Calculated properties

Sr3P4 [Fdd2], Si on P's site, site 16b at 0.08 0.5 1.0
functional: HSE06
(0/1+) charge transition level above the VBM: 0.40 eV
(0/1+) charge transition level below the CBM: 1.09 eV
(1-/0) charge transition level above the VBM: 0.84 eV
(1-/0) charge transition level below the CBM: 0.65 eV